Calculated properties

crystal; space group; system; theory; remark; result
BaCuBi intermetallic; #109; -; PBEsol; -; DOS within ~0.2 eV of E_F 0.124 states/eV per atom
ScPt; -; (110) film, about 14 Å thick; GAM; -; DOS within ~0.2 eV of E_F 0.700 states/eV per atom
YRh₄NiGa₂ intermetallic; #123; Y_{Ga}⁰ (8-fold site), 32-atom supercell, referenced to the pure elements; PET-OMat-S (machine-learned potential); -; energy of formation 0.7 eV
tantalum tin selenide TaSn₃Se₈; #164; V_{Sn}⁰ (site 2 of 2), supercell size: 36 atoms; rev-vdW-DF2; -; DOS within ~0.4 eV of E_F 0.537 states/eV per atom
ordered W₀.₅Mo₀.₅SeTe; #12; ultrathin sheet, 1 ML; HSE06+BSE; -; "ground-state direct-exciton binding energy 0.470 eV; energy of the lowest optically active exciton 1.390 eV"
scandium iridium boride Sc₂Ir₆B; #225; -; HSE06; -; DOS within ~0.2 eV of E_F 0.325 states/eV per atom
In₃AlN₃P; #156; C_{N} (next to 1 Al), 1 in every 12 substituted; HSE06; -; energy of substitution 2.3 eV
barium scandium palladium antimonide Ba₂ScPd₄Sb₃; #21; Sr_{Ba}, 1 in every 6 substituted; r²SCAN; -; energy of substitution 0.0 eV
ScTiCo₂ intermetallic; #123; (1 1 0) face, film thickness 6.3 Å; LDA; -; calculated band gap 0.0 eV
Zn5Se4Te; Cm; Ga substituting for Zn (next to 3 Se and 1 Te), 1 in 15; LDA; doubtful: it includes the strain energy of another functional's geometry; energy of substitution 1.2 eV
Mn₃Fe₆Pt₂Pd intermetallic; #25; Al_{Pt} (next to 6 Fe, 6 Mn, 1 Pd and 1 Pt), 1 in every 4 substituted; r²SCAN; -; "unit cell dimension a 4.128 angstrom; b 4.176 angstrom; c lattice constant 9.354 angstrom; doped-site bond distance d_avg, averaged over the 14 nearest neighbours 2.770 angstrom; relative variation of the volume per atom -1.455 %"
normal spinel nickel aluminum oxide; -; Co_{Ni}, 25% Co-doped; r²SCAN; doubtful: the cells may differ in a second way, such as a distortion that only some of them made, so their differences needn't come from the stated change; DOS within ~0.4 eV of E_F 0.110 states/eV per atom
Ag₂PdSn intermetallic; #187; (112̄0) face, film thickness 9.0 Å; PBEsol; -; E_vac − E_F 4.3 eV
BaRh2P2; I4/mmm; -; N12; -; DOS within ~0.4 eV of E_F 0.684 states/eV per atom
hafnium tantalum vanadium carbide Hf₂Ta₂V₃C₇; #166; Zr_{Hf}, 16.7% Zr-doped; r2SCAN+SOC; -; DOS within ~0.4 eV of E_F 0.411 states/eV per atom
theta-Al2O3; C2/m; neutral Al vacancy (4-fold site), 30-atom cell; AM05; -; "net spin magnetisation per cell 3 μB; maximum atom-resolved spin moment 0.639 μB"